DFT results

- monoclinic In2AgAsS2 (#8): r²SCAN+rVV10 formation energy -0.5 eV per atom
- rhombohedral ZnLa4Te3 (#166): r²SCAN photon-energy span of the hyperbolic band 0.00 eV, chroma in the L*a*b* color space 15, color coordinate L* 55, a* value 11, CIELAB yellow-blue coordinate b* 10, smallest principal plasma frequency ħω_p 2.32 eV
- tetragonal Hf3Te2 (#139): rev-vdW-DF2 calculated bandgap energy 0.0 eV
- hexagonal AlInO3 (#194): r²SCAN, averaged at 300 K, over all directions average hole effective mass 2.01 m_0
- Ruddlesden-Popper TiSr2O4: r²SCAN shear modulus of elasticity 82 GPa, Young's modulus E 207 GPa
- cubic CdS (#216): r²SCAN with independent particles and G0W0's gap, at 589 nm optical birefringence at λ = 589 nm (provided ħω is below the direct bandgap) 0.000, refractive index at 589 nm (for photon energies below the direct gap) 2.42
- monoclinic SrCu2Se2O6Cl2 (#4): r²SCAN+U formation energy -1.4 eV per atom
- rhombohedral SbSiTe3 (#148): rev-vdW-DF2 cell volume per atom 32 Å³ per atom